Computed values

1. clean TiN(100) versus amorphous SiO2 with a surface OH density of 4.1 per nm², initial uptake of MoO2Br2 after the inhibitor bis(dimethylamino)dimethylsilane (100 Pa; a layer with a one-molecule gap in each cell wherever it stays), p_precursor = 10 Pa: transition-state theory on r2SCAN+rVV10 (no better than guessing on published processes) (remark: this method missed its lab check on sticking probabilities; first steps on ideal surfaces, not a film's selectivity; one patch of a glass that a learned potential made; the slab has a lower form; this approach missed its lab check on selectivity) log10 of the uptake rate on TiN(100) over that on SiO2 (250 °C) 4.4